Simulation summary

Q: What does finite-field PBEsol give for those unreacted O-H bonds that were held in place (2 per cell) around the step O-H* + SiMe3(NMe2) → O-SiMe3* + HNMe2 on GaAs(110) surface with each top-layer Ga capped by one OH and each top-layer As by one H (1.4 nm² cell) (remark: not checked against measurements; the product may have lower forms; each bond is taken as a local mode)?
A: The combined infrared band strength of their stretches following the step, for polarisation normal to the surface is 12 km/mol.

Q: What does finite-field PBEsol give for those unreacted O-H bonds that were held in place (5 per cell) around the step Hf-O-H* + SiH3(NiPr2) → Hf-O-SiH3* + HNiPr2 (earlier: HfCl4 binds at O-H and loses Cl as HCl, then H2O replaces the grafted group's Cl with OH, releasing HCl (three times)) on α-cristobalite SiO$_2$(101) slab bearing 4.9 single silanols (≡Si-OH) per square nanometer of surface (1.6 nm² cell) (remark: not checked against measurements; each bond is taken as a local mode)?
A: The total infrared stretching intensity before the reaction step, polarised perpendicular to the surface is 256 km/mol.